Simulation summary

| Formula | Symmetry | Case | Theory | Remark | Result |
|---|---|---|---|---|---|
| CaZr2Ir2 | I4/mmm | - | r²SCAN | - | total magnetic moment per atom 0.00 μ_B/atom |
| Sc₂O₂Se | P6₃/mmc | - | r²SCAN | - | calculated density 4.66 g/cm^3; decomposition energy ΔEd (compound minus competing phases) 0 meV atom⁻¹; cohesive energy Ec 6.48 eV atom⁻¹ |
| spinel CoFe2O4 | Fd-3m | - | r2SCAN+U | - | modulus of rigidity 71 GPa; Young modulus 190 GPa |
| Nd5O4(TeO3)2Cl3 | C2/m | - | HSE06 | 4f levels left out | theoretical bandgap energy 4.68 eV |
| Cu2S | P43212 | temperature: 600, bands: hse06, carriers: electrons, doping: 19 | strained cells' levels (r2SCAN, without spin-orbit coupling) | - | electron DP constant 5.9 eV |
| Zr₄Rh₇Si₆ | Im3̄m | temperature: 300 | PET-MAD, anharmonic (SCPH), on a structure that the potential relaxed and DFT didn't | - | static ω_min in the supercell (SCPH, ML potential, T = 300 K) 61 1/cm; lowest cell-doubling ω_static (SCPH, 300 K, MLIP) 63 1/cm; SCPH anharmonicity parameter σ at room temperature with quantum nuclear motion, using a machine-learning interatomic potential 0.18; SCPH phonon free energy at room temperature using a machine learning interatomic potential -1.6 meV atom⁻¹; dynamical stabilization temperature (SCPH, machine-learned potential) 0.0 K; degree of anharmonicity σ at room temperature from SCPH with a machine-learning interatomic potential, neglecting zero-point vibrations 0.17 |
| GeSiTe₃ | P3̄1m | - | the Boltzmann equation for a metal (r2SCAN, scaled by Ziman's formula, with PBEsol's spin-orbit correction) | - | electrical resistivity due to phonon scattering at 77 K in the Ziman approximation, using r2SCAN with any correction for spin-orbit interaction 25.65 micro-ohm cm |
| Al₂Si | Fm3̄m | - | r²SCAN | - | spin polarization of the current (negative for minority spin) 0.00 %; minimum directional plasma frequency 8.77 eV; maximum plasma frequency over all directions 8.77 eV; ρ × λ 8.4 10⁻¹⁶ Ω m²; product of bulk resistivity and mean free path along the most favourable axis 8.4 10⁻¹⁶ Ω m²; ρ × λ (worst-case axis) 8.4 10⁻¹⁶ Ω m² |